Computed values

When Mn2O(SO4) (space group #141) is calculated with r²SCAN+U, the density is 3.73 g/cm³ and the energy above competing phases is 56 meV/atom.
When Cu2S3 (space group #2) is calculated with PBE, the density is 3.90 g/cm³, the energy above competing phases is 33 meV/atom, the cohesive energy is 3.37 eV/atom and the states at Fermi level is 0.41 per eV per atom.
When MgAu2Sn3 (space group Pn-3m) is calculated with r2SCAN, the density is 9.04 g/cm³, the energy above competing phases is 39 meV/atom, the cohesive energy is 3.30 eV/atom and the states at Fermi level is 0.36 per eV per atom.
When Hg5O4F2 (space group #2) (spin polarisation off) is calculated with r²SCAN+D4, the density is 10.29 g/cm³.
Experiment gives MoB (I41/amd) a density of 8.65 g/cm³ (α). When MoB (molybdenum monoboride) (space group #141) is calculated with PBE, the density is 8.53 g/cm³, the energy above competing phases is -101 meV/atom, the cohesive energy is 6.79 eV/atom and the states at Fermi level is 0.33 per eV per atom.
We ran r²SCAN+rVV10 on ReCl4 (rhenium tetrachloride) (space group #139) and found that its density is 4.71 g/cm³, its cohesive energy is 3.27 eV/atom and its states at Fermi level is 0.25 per eV per atom.
We ran r2SCAN on Ti4MoAl4 (space group #139) and found that its density is 4.57 g/cm³, its cohesive energy is 4.63 eV/atom and its states at Fermi level is 0.76 per eV per atom.
When Lu3Mn3Ga2Si (space group #189) is calculated with r2SCAN, the density is 8.44 g/cm³, the energy above competing phases is 3 meV/atom, the cohesive energy is 4.20 eV/atom and the states at Fermi level is 0.42 per eV per atom.
When BaSr2Zr2O7 (space group I4/mmm) is calculated with r2SCAN, the density is 5.50 g/cm³, the energy above competing phases is 17 meV/atom and the cohesive energy is 6.54 eV/atom.
When HSF (space group #4) is calculated with r2SCAN, the density is 2.26 g/cm³, the energy above competing phases is 419 meV/atom and the cohesive energy is 2.70 eV/atom.
We ran PBE on KBeAlF6 (space group #216) and found that its density is 3.13 g/cm³, its energy above competing phases is 215 meV/atom and its cohesive energy is 4.77 eV/atom.
We ran r²SCAN+U on FePdF6 (space group #148) and found that its density is 4.54 g/cm³.
We ran r2SCAN on Li6SrON2 (space group R-3m) and found that its density is 2.81 g/cm³, its energy above competing phases is 46 meV/atom and its cohesive energy is 3.29 eV/atom.
When ScHf2B6 (space group P63/mmc) is calculated with r2SCAN, the density is 8.69 g/cm³, the energy above competing phases is -21 meV/atom, the cohesive energy is 7.02 eV/atom and the states at Fermi level is 0.15 per eV per atom.
We ran r²SCAN+rVV10 on Lu3H2O3F (space group #105) and found that its density is 9.45 g/cm³, its energy above competing phases is 42 meV/atom and its cohesive energy is 6.13 eV/atom.
When LuHCl2 (space group P63/mmc) is calculated with rev-vdW-DF2, the density is 5.55 g/cm³.